Calculated properties

r2SCAN gives MAX-phase V2GaN (no spin) a formation enthalpy of -0.86 eV per atom.
r2SCAN predicts that Co16GeSi15 (space group Fm-3m) has a volumetric mass density of 7.01 g/cc, an energy relative to the most stable decomposition products of 164 meV per atom, an E_coh per atom of 4.96 eV per atom and an electronic density of states at the Fermi level N(EF) of 0.23 per eV per atom.
r2SCAN predicts that the (100) surface of Sr2MgTeO6 (space group C2/m) (remark: may be polar) has a surface energy σ of 1.42 J/m².
r2SCAN+rVV10 predicts that Ti3SiO (space group Cmcm) has a mean atomic volume of 12.9 Å³ per atom.
r2SCAN predicts that CaIr2P2 (space group P3221) has a formation enthalpy of -1.03 eV per atom.
r2SCAN gives the (001) surface of HfSn15O32 (space group Fmmm) a surface energy σ of 1.40 J/m².
r2SCAN predicts that the (0001) surface of LaHBrF (space group R-3m) has an IP of 7.88 eV.
r2SCAN gives Ni6S5 (space group Cmc21) a volumetric mass density of 5.50 g/cc, an energy relative to the most stable decomposition products of 68 meV per atom, an E_coh per atom of 4.25 eV per atom and an electronic density of states at the Fermi level N(EF) of 0.49 per eV per atom.
RPBE predicts that the (110) surface of orthorhombic Ti2NbAl (remark: on (110), with the saddle 1.59 eV below the gas) has a RPBE energy barrier for dissociative chemisorption of N2(g) of 0.00 eV.
r2SCAN gives Sc4SeS5 (space group Cm) a mean atomic volume of 21.9 Å³ per atom.
r2SCAN predicts that the (100) surface of Dy2PdGe (space group P21/m) has a r2SCAN molecular adsorption energy of H2S of -0.77 eV.
r2SCAN predicts that Zr4SiC3 (space group P63/mmc) has a shear elastic modulus of 134 GPa and a tensile modulus of 323 GPa.